First-principles data

MoTl₂Br₄Cl₂ (space group C2/m) | HSE06 | computed minimum direct band gap: 1.38 eV
terbium scandium sulfide TbScS₃ (space group Pnma) | HSE06 (remark: 4f levels left out) | computed minimum direct band gap: 2.94 eV
thallium vanadium bromide Tl₂V₃Br₈ (space group C2/m) | r2SCAN+U+rVV10 | computed minimum direct band gap: 2.55 eV | computed SOC-corrected band gap: 2.40 eV
yttrium silver selenide YAgSe₂ (space group R3̄m) | HSE06 | computed minimum direct band gap: 2.86 eV | computed SOC-corrected band gap: 2.29 eV | computed minimum vertical band gap in the presence of SOC: 2.70 eV
cesium rubidium neptunium fluoride CsRb₂NpF₆ (space group C2/m) | r2SCAN+U | computed minimum direct band gap: 1.35 eV | computed SOC-corrected band gap: 1.03 eV
lithium lead plutonium bromide LiPbPuBr₆ (space group P3̄1c) | HSE06 | computed minimum direct band gap: 3.32 eV
zinc technetium bromide Zn₂TcBr₈ (space group C2/m) | HSE06 | computed minimum direct band gap: 2.04 eV
Mn₂MgCuBa₂F₁₄ (space group P1̄) | HSE06 | computed minimum direct band gap: 3.69 eV
CaCs₂At₂Cl₂ (space group I4/mmm) | HSE06 | computed minimum direct band gap: 4.62 eV | computed SOC-corrected band gap: 3.73 eV | computed minimum vertical band gap in the presence of SOC: 3.73 eV
PrBa₂SbO₆ (space group R3̄) | HSE06 (remark: 4f levels left out) | computed minimum direct band gap: 5.81 eV | computed SOC-corrected band gap: 5.71 eV | computed minimum vertical band gap in the presence of SOC: 5.81 eV
Cr2VO5 (space group I41/amd) | HSE06 | computed minimum direct band gap: 2.46 eV
C₁₂H₂₂N₆O₁₀ (space group P1̄) | HSE06 | computed minimum direct band gap: 4.27 eV | computed SOC-corrected band gap: 4.25 eV
europium cobalt nitride EuCoN₃ (space group C2/m) | HSE06 | computed minimum direct band gap: 1.44 eV
C₁₉H₁₂O₂S (space group P1̄) | HSE06 | computed minimum direct band gap: 1.98 eV | computed SOC-corrected band gap: 1.98 eV
C14H20CoN8O8 (space group P-1) | HSE06 | computed minimum direct band gap: 2.59 eV
ZrGeTeSe3 (space group Cmc21) | HSE06 | computed minimum direct band gap: 1.41 eV | computed SOC-corrected band gap: 1.25 eV | computed minimum vertical band gap in the presence of SOC: 1.34 eV
KYHgS3 (space group Cmcm) | HSE06 | computed minimum direct band gap: 2.89 eV | computed SOC-corrected band gap: 2.86 eV | computed minimum vertical band gap in the presence of SOC: 2.86 eV
yttrium nickel fluoride YNiF₆ (space group P1̄) | HSE06 | computed minimum direct band gap: 3.13 eV
lithium cerium copper chloride LiCeCuCl₆ (space group P1̄) | HSE06 | computed minimum direct band gap: 1.41 eV
calcium europium rhenium oxide CaEu₂ReO₆ (space group P2₁/c) | HSE06 | computed minimum direct band gap: 0.19 eV
Rb2U3O8(IO3)4 (space group P-1) | HSE06 | computed minimum direct band gap: 4.05 eV | computed SOC-corrected band gap: 3.60 eV | computed minimum vertical band gap in the presence of SOC: 3.69 eV
bismuth scandium oxide Bi₃ScO₆ (space group R3̄) | HSE06 | computed minimum direct band gap: 3.62 eV | computed SOC-corrected band gap: 3.22 eV | computed minimum vertical band gap in the presence of SOC: 3.33 eV
barium niobium fluoride Ba₃NbF₁₀ (space group Cmcm) | HSE06 | computed minimum direct band gap: 3.54 eV
cesium thallium silver fluoride CsTlAg₂F₆ (space group R3) | r2SCAN | computed minimum direct band gap: 1.10 eV | computed SOC-corrected band gap: 1.05 eV